crystal, space group, case, theory, result
V2CO, R-3m, "(11-20) surface, 7.3 Å film", LDA, work function 4.29 eV
ordered Sn0.5Ge0.5O2, No. 119, "(100)-oriented surface, film thickness 5.8 Å", rigid-ion Morse (force field), surface energy per unit area 1.64 J m-2
beta-GaSe, P63/mmc, "sheet, 3 layers", PBE+D3(BJ), mean nearest-neighbour distance 2.461 Å; thickness between the outermost atoms 20.77 Å; average spacing between neighboring layers 7.980 Å
Ag3Zn2, R-3m, -, PBEsol, density of states within about 0.4 eV of the Fermi energy 0.279 states/eV per atom
IrNi3GeSi3, No. 6, "aluminum substitutional on silicon (next to 2 Ge, 1 Ir and 5 Ni), 1 of 12 replaced", PET-MAD-S 1.6 (machine-learned potential), ΔE_sub -0.17 eV
Li21Al2Ga12, No. 148, well-separated dopants, PBEsol, density of states within about 0.4 eV of the Fermi energy 0.181 states/eV per atom; pair interaction energy E_int (negative values indicate attraction) 0.004 eV
NiCu, No. 12, "(110)-oriented surface, film thickness 7.2 Å", MEAM (force field), surface energy per unit area 1.76 J m-2
Ag2S, No. 63, "(100)-oriented surface, film thickness 7.0 Å", PET-OMat-S+D3(BJ) (machine-learned potential), surface energy per unit area 0.68 J m-2
Zn5SSe3Te, No. 44, "(010)-oriented surface, film thickness 6.0 Å", SevenNet-l3i5 (machine-learned potential), surface energy per unit area 0.34 J m-2
FeCo3, No. 47, "(110)-oriented surface, film thickness 4.0 Å", PBE, work function 3.48 eV
B-Ta2O5, -, "(001)-oriented surface, film thickness 5.4 Å", r2SCAN, IP 7.81 eV
TaNbO5, No. 26, "neutral vacancy on the oxygen sublattice (next to 1 Nb and 1 Ta), 28-atom supercell", LDA, computed widest band gap in the vicinity of the Fermi level 2.797 eV; computed gap between the highest occupied and lowest unoccupied levels 0.000 eV